* Rh_i in amorphous La₂O₃, charge 0 e, most stable site in each amorphous cell, cell-averaged: HSE06 on r2SCAN geometries (remark: not checked against measurements; a learned potential made the glass; the glass settled further in some cells; an electronic state is unsure) solution energy (against a free Rh atom) -2.89 eV
* wurtzite ZnO in P63mc, N on O's site next to interstitial Li, charge +1, spin 1/2, about Cs symmetry, nucleus: Zn with 3 O at 1.91 to 2.08 Å, 1 N at 1.96 Å and 1 Li at 2.38 Å, 1.96 Å from the atom with the most spin, mean of 2 alike: DD-PBE0 on HSE06 geometries quadrupole coupling eQVzz/h of ⁶⁷Zn 25.8 MHz, net spin on the atom (in its Voronoi cell) 0.007 electrons
* initially clean Si(100)-p(2×2) buckled-dimer surface with F at a coverage of 13.5 × 10¹⁴ cm⁻², one impact of a neutral 15 eV Ar atom, incident along the normal, aimed at a point 0.1 Å from the highest atom, which is F, on a line that passes 0.10 Å from F 1.0 Å above the top and 1.01 Å from Si 0.2 Å below the top, slab at 0 K: r2SCAN molecular dynamics (remark: not checked against measurements; the total energy wasn't well conserved; one trajectory, not a mean) kinetic energy of the reflected Ar 0.59 eV, share of its energy that the reflected Ar keeps 3.9 %
* HF-induced splitting of Zr(OH)₂F-OZr(OH)₃ (ZrO₂ model cluster) at its Zr–O bond with H₃O⁺ as co-reactant under aqueous conditions, reactants plus 3 explicit H2O, preformed etchant complex conc. 1 M, incoming group attaches to the metal first: r2SCAN-D4/SMD//B3LYP-D4 (remark: this method missed its lab check; the metal has fewer neighbors than in many solids, so may react far more easily than its film; the metal may hold too few waters; ωB97M-V's barriers on metals are below measured ones; forms with a further bridge, which can be much lower, were left out) Gibbs energy barrier at 25 °C (largest rise from the reactants or any minimum reached first) 47.2 kJ/mol, log10 of the Eyring rate per bond in s⁻¹ (25 °C, 1 mol/L of preassociated etchant) 4.5
* atomic H adsorbed on Mo(321) precovered with 6.3 Br per nm², 1.11 nm² cell: r2SCAN+rVV10//rev-vdW-DF2 (remark: the same calculation in rev-vdW-DF2 missed its lab check on clean surfaces) formation energy (against H2(g)) -0.76 eV, change in adsorption energy from the clean surface (positive if weaker) 0.13 eV
* shorted FeCAP made of (001)-oriented Pca21 Hf₀.₅Zr₀.₅O₂ and W(111) electrodes, 8 cation layers thick, ordered alloy, bcc W strained to match the film, abrupt interfaces, single domain, polarization referenced to cubic fluorite: PBEsol with a finer k-mesh on r2SCAN+rVV10 geometries (remark: the same calculation in HSE06 missed its lab check; the electrode is strained by up to 6.7%) electron barrier (interface that the polarization points toward) 2.09 eV, hole barrier (interface that the polarization points toward) 1.97 eV
* wurtzite ZnO with 25% Be on the cation sublattice, uniform switching path through layered-hexagonal, (0001) film, ε_biax = 0%, one quasirandom Zn₃₆Be₁₂O₄₈ cell: LDA (remark: the same calculation in r2SCAN+rVV10 missed its lab check; real films switch at far lower fields) intrinsic coercive field from the path's steepest slope (forward) 33.1 MV/cm, intrinsic coercive field from the path's steepest slope (backward) 34.7 MV/cm
* cubic intermetallic Mo₃Al in Pm3̄n, He at a vacancy trap on the Mo sublattice, He coordinated by 10 Mo and 4 Al: r2SCAN (remark: rough, from a coarse k-mesh) relaxation volume -1.5 Å³
* isolated slab with 8 metal-atom layers built from bulk ferroelectric Pca21 Hf₀.₅Zr₀.₅O₂ in the (011) orientation, c-axis polar, Hf and Zr planes alternating, in-plane biaxial strain of -1.5%, 1 × (OH⁻ on +P, H⁺ on −P) per 36 Å² cell: LDA on r2SCAN+rVV10 geometries (remark: not checked against measurements; the bare film is only metastable) energy change from the bare film (per pair of charges put on the faces, taking up H2O, negative if favorable) -3.206 eV
* hydroxyl-covered hexagonal La₂O₃(0001) bearing 10.0 OH groups per square nanometer, C atom (in C2H3O2; bonded to 2 O and C) of reacted acetic acid (split into C2H3O2 (on La) and H (on O)), adsorbed at an areal density of 0.83/nm²: r2SCAN ΔSCF on r2SCAN+rVV10 geometries (remark: not checked against measurements; one of several forms of this termination; the surface is metastable, as it has a lower form; other products may be lower) initial-state part of the C 1s shift (relative to C bonded to 2 O and C in gaseous AcOH) -1.11 eV
* hexagonal gallium nitride, Irᵢ defect, charge -1, atom: N with 3 Ga at 1.85 to 1.95 Å and 1 Ir at 2.10 Å, 2.1 Å from the defect: r2SCAN Bader charge of N (ground state) -1.49 e, change in the Bader charge of N (from the perfect crystal) 0.12 e
* SrF2(111), reaction Sr* + PMe3(g) → Sr(PMe3)* at a top Sr atom (originally bonded to 7 F), 1.29 nm² cell: HSE06-D3(BJ)//r2SCAN+rVV10 (remark: not checked against measurements) reaction energy of the ligand's uptake -0.70 eV